Simulation summary

| formula | symmetry | system | functional | remark | result |
|---|---|---|---|---|---|
| hexagonal Cu₃O | P6₃22 | - | SG4 | - | DOS within ~0.2 eV of E_F 0.183 states/eV per atom |
| Mg2Sc6N | Fm-3m | - | r²SCAN | doubtful: the average over energy may be far from the value at the Fermi level itself, and can even change the other way | DOS within ~0.2 eV of E_F 0.802 states/eV per atom |
| HfAg2 | P4/nmm | at 7.5 GPa | BLYP | - | DOS within ~0.2 eV of E_F 0.374 states/eV per atom |
| body-centered tetragonal indium | - | - | r²SCAN | - | DOS within ~0.2 eV of E_F 0.446 states/eV per atom; ⟨v_F⟩ 15.47 10⁵ m/s |
| antiperovskite Lu₃AlC | Pm3̄m | - | r2SCAN-L | - | DOS within ~0.2 eV of E_F 0.136 states/eV per atom |
| tetragonal NbAu₂ | I4/mmm | - | r²SCAN | - | DOS within ~0.2 eV of E_F 0.640 states/eV per atom; ⟨v_F⟩ 3.876 10⁵ m/s; ħω_p (directional average) 4.058 eV; basal-plane Drude plasma energy ħω_p 4.078 eV; c-axis unscreened plasma energy 4.016 eV; (ρλ)_avg over directions 13.22 10⁻¹⁶ Ω m² |
| orthorhombic SnSiGe₂ | Fmm2 | - | SOGGA | - | DOS within ~0.2 eV of E_F 0.057 states/eV per atom |
| tetragonal TiAgAl₆ | P4/mmm | constrained to the TiCuAl₆ lattice | rMS-RPBEl | - | DOS within ~0.2 eV of E_F 0.560 states/eV per atom |
| YAg5 | F-43m | - | GGA-PBEsol | - | DOS within ~0.2 eV of E_F 0.551 states/eV per atom |
| tetragonal TaGeSi | P4/mmm | - | HSE06 | - | DOS within ~0.2 eV of E_F 0.220 states/eV per atom |
| tetragonal NiAg₈ | I4/mmm | - | WC | - | DOS within ~0.2 eV of E_F 0.338 states/eV per atom |
| hexagonal Cs₄Hg₂PAs | P6̄m2 | - | TM | - | DOS within ~0.2 eV of E_F 0.932 states/eV per atom |
| tetragonal TaIn₃ | I4/mmm | - | LDA | - | DOS within ~0.2 eV of E_F 0.368 states/eV per atom; ⟨v_F⟩ 3.391 10⁵ m/s |
| monoclinic Pd₄InGaAl₄ | C2/m | uniaxial strain ∥ [001]: -3% | HISS | - | DOS within ~0.2 eV of E_F 0.201 states/eV per atom; elastic strain energy 7.826 meV/atom; σ (uniaxial, tension positive) -5.153 GPa |
| trigonal Ta₃VW₂C₃ | P3m1 | - | HISS | - | DOS within ~0.2 eV of E_F 0.278 states/eV per atom |
| tetragonal TiZrSn₂As₂ | P4mm | constrained to the TiZrSn₂Sb₂ lattice | r²SCAN | - | DOS within ~0.2 eV of E_F 0.520 states/eV per atom |
| orthorhombic iridium monoboride | Pnma | - | HSE06 | - | DOS within ~0.2 eV of E_F 0.074 states/eV per atom |
| tetragonal Nb₄Au | I4/m | - | r2SCAN+SOC | - | DOS within ~0.2 eV of E_F 0.903 states/eV per atom |
| tetragonal PbSiGe₆ | I4̄ | +3% biaxial strain parallel to (001), zero out-of-plane strain | TASK | - | DOS within ~0.2 eV of E_F 0.007 states/eV per atom |
| tetragonal Zr₄MoPd | P4/mmm | - | r2SCAN+SOC | - | DOS within ~0.2 eV of E_F 1.165 states/eV per atom |
| Cu2In | Cmcm | - | GGA-PBEsol | - | DOS within ~0.2 eV of E_F 0.278 states/eV per atom; ħω_p (directional average) 7.811 eV; (ρλ)_avg over directions 9.254 10⁻¹⁶ Ω m² |
| orthorhombic TaPd₅ | Cmmm | under biaxial strain of +2.4% in the (010) plane | WC | - | DOS within ~0.2 eV of E_F 0.543 states/eV per atom |
| trigonal Rh₃CoGa₂ | P3̄m1 | - | LDA | - | DOS within ~0.2 eV of E_F 1.234 states/eV per atom; spin polarization near E_F -77.72 %; highest spin magnetic moment among all atomic sites 1.781 μB |
| trigonal ZrSnS₂Te₂ | P3m1 | - | HSE06+D3(BJ) | - | DOS within ~0.2 eV of E_F 0.091 states/eV per atom; polycrystalline shear modulus in the Voigt-Reuss-Hill approximation 22.60 GPa; Hill-averaged Young's modulus 57.21 GPa; C11 99.88 GPa; C12 35.96 GPa; C13 22.69 GPa |